{"compound": "Sr2RhZn", "space_group": "R3m, No. 160", "method": "r2SCAN+rVV10+SOC", "remark": "doubtful", "average electron speed at the Fermi level [10⁵ m/s]": 4.254}
{"compound": "BaPtZn2Si", "space_group": "I4mm, No. 107", "system": "in the unit cell of BaPtZn2Ge", "method": "DFT-HSE06", "calculated energy gap [eV]": 0.00}
{"compound": "RaSrBr4", "space_group": "R-3m", "system": "+1% biaxial strain in the (0001) plane", "method": "DFT-r2SCAN", "ε(0)": 8.5}
{"compound": "InAuNiSn", "space_group": "P3m1, No. 156", "system": "biaxial ε_∥ = -0.75%, (11-20) plane", "method": "DFT-HSE06", "calculated energy gap [eV]": 0.00}